| Compound | Symmetry | Functional | Remark | Result |
|---|---|---|---|---|
| Sn2PbSrO6 | No. 123 | DFT-PBEsol | doubtful | hole mass (harmonic mean over directions) 1.311 m_e |
| TiPbCSn | No. 156 | MACE-MPA-0 (machine-learned potential) | - | volume 21.4 Å³/atom |